Simulation summary

triclinic Pt₂SnTiSe₈ (No. 2), Sb_Se defect (site 4 of 4), substituted fraction x = 1/16
functional: rVV10
energy of substitution: 1.2 eV

tetragonal Zn₂Ru₂YC (No. 123)
functional: r2SCAN
cell parameter a: 4.072 Å
length of lattice vector c: 5.410 Å